1. hexagonal IrSr$_{3}$N$_{3}$ in P6$_{3}$/m: hybrid DFT (HSE06) (remark: doubtful: the average over energy may be far from the value at the Fermi level itself, and can even change the other way) N(E) within ~0.4 eV of E$_{F}$ 0.226 states/eV per atom
2. L12 Rh$_{3}$V: r2SCAN+SOC N(E) within ~0.4 eV of E$_{F}$ 0.672 states/eV per atom
3. orthorhombic Sc$_{3}$Li$_{5}$ in Cmmm: DFT (LDA) N(E) within ~0.4 eV of E$_{F}$ 1.184 states/eV per atom
4. tetragonal CuAg$_{4}$ in P4/mmm: DFT (PBEsol) N(E) within ~0.4 eV of E$_{F}$ 0.268 states/eV per atom